HSE06+D3(BJ) gives Mo2SeTe3 [Pm] (remark: doubtful: it includes the strain energy of another functional's geometry) a ΔEf of -0.37 eV atom⁻¹.
sX-LDA predicts that an AuRbSeS2(100) slab [C2/c, No. 15] (12.1 Å thick film) (remark: doubtful: the cells may differ in a second way, such as a distortion that only some of them made, so their differences needn't come from the stated change) has a calculated minimum vertical band gap of 2.215 eV.
TM gives FeMn3Se4F4 [P3m1, No. 156] (remark: doubtful: it includes the strain energy of another functional's geometry) a mixing energy relative to MnSeF and FeSeF in the P3m1 structure of 12.6 meV per atom.
DFT (PBEsol) gives Sn2Al3ZnCa3 [P-62m, No. 189] (remark: without LO-TO splitting) a top zone-centre optical mode of 271 cm-1.
HSE06 hybrid DFT gives a GaNi2La(10-10) slab [P63/mmc, No. 194] (7.2 Å thick film) (remark: doubtful) a density of states N(E) averaged over approximately EF ± 0.2 eV of 0.444 states/eV per atom.
HISS predicts that a W4VSi10(001) slab [Fmmm, No. 69] (11.3 Å thick film) has a work function Φ of 4.21 eV.
DFT-LDA gives the point defect Ba_Cs in Cu2Rb3CsP2 [Pm, No. 6] (1/4 substitution) (remark: doubtful: it includes the strain energy of another functional's geometry) a substitution energy of -0.11 eV.
rev-vdW-DF2 predicts that a sheet of ScSCl [Pmmn] (1 layer) has an E_vac − E_VBM of 6.86 eV.